Computed values

r2SCAN+D4 gives delafossite LaCuO2 (R-3m) (+1.6% biaxial strain in the (10-10) plane, other dimensions held) a strain energy per atom of 7.325 meV atom⁻¹ and a direction-averaged in-plane stress σip (positive for tension) of 3.951 GPa. HSE12 gives RhSn2 (Cmce) (-2% uniaxial strain along [100]) a strain energy per atom of 4.091 meV atom⁻¹ and a σ (uniaxial, tension positive) of -3.054 GPa. r²SCAN predicts that Ga2AlAs3 (Cmc2_1) (-0.5% uniaxial strain along [100]) has a strain energy per atom of 0.243 meV atom⁻¹ and a σ (uniaxial, tension positive) of -0.617 GPa. SevenNet-l3i5 (machine-learned potential) predicts that NiCu4Al2 (R-3m) (+2.4% uniaxial strain along [11-20]) has a strain energy per atom of 1.960 meV atom⁻¹ and a σ (uniaxial, tension positive) of 1.938 GPa. HSE gives TiRh7 (Fm-3m) (+2% biaxial strain in the (110) plane) a strain energy per atom of 17.98 meV atom⁻¹ and a direction-averaged in-plane stress σip (positive for tension) of 10.25 GPa. SevenNet-l3i5+D3(BJ) (machine-learned potential) predicts that Hg3ZnS2Te2 (P3m1) (+2.4% biaxial strain in the (0001) plane) has a strain energy per atom of 6.670 meV atom⁻¹ and a direction-averaged in-plane stress σip (positive for tension) of 1.530 GPa. PET-MAD-S 1.6 (machine-learned potential) gives V8Ga4BC3 (R3m) (-1.6% biaxial strain in the (0001) plane) a strain energy per atom of 5.164 meV atom⁻¹ and a direction-averaged in-plane stress σip (positive for tension) of -4.388 GPa. MACE-MPA-0 (machine-learned potential) predicts that NbCrN (P4/nmm) (+1% uniaxial strain along [110]) has a strain energy per atom of 1.440 meV atom⁻¹ and a σ (uniaxial, tension positive) of 4.047 GPa. r2SCAN+D3(BJ) gives Lu2Br5 (P21/m) (+3% uniaxial strain along [010], other dimensions held) a strain energy per atom of 5.884 meV atom⁻¹ and a σ (uniaxial, tension positive) of 2.118 GPa. r²SCAN gives B-Ta2O5 (C2/c) (+1.5% biaxial strain in the (001) plane, other dimensions held) a strain energy per atom of 5.616 meV atom⁻¹ and a direction-averaged in-plane stress σip (positive for tension) of 5.338 GPa. PET-OMat-S (machine-learned potential) predicts that NaCa3Ta4N8 (R-3m) (+0.75% uniaxial strain along [11-20]) has a strain energy per atom of 0.727 meV atom⁻¹ and a σ (uniaxial, tension positive) of 2.542 GPa. r²SCAN gives Ba2Au3In4Ga (P-4m2) (-0.5% biaxial strain in the (100) plane) (remark: doubtful) a strain energy per atom of 0.474 meV atom⁻¹. PET-MAD-S 1.6 (machine-learned potential) gives In5GaAlN7 (R3m) (-1.5% uniaxial strain along [0001]) a strain energy per atom of 3.098 meV atom⁻¹ and a σ (uniaxial, tension positive) of -5.748 GPa. PET-OMat-S (machine-learned potential) gives L12 PdCu3 (Pm-3m) (-0.75% uniaxial strain along [110]) a strain energy per atom of 0.371 meV atom⁻¹ and a σ (uniaxial, tension positive) of -1.250 GPa. MACE-MPA-0 (machine-learned potential) gives Sc5Co4Pd (P4/mmm) (-2% biaxial strain in the (001) plane) a strain energy per atom of 8.080 meV atom⁻¹ and a direction-averaged in-plane stress σip (positive for tension) of -4.076 GPa. r²SCAN predicts that Cu4Cd2SnSiS2Se6 (Cm) (+3% uniaxial strain along [001], other dimensions held) has a strain energy per atom of 6.151 meV atom⁻¹ and a σ (uniaxial, tension positive) of 2.958 GPa.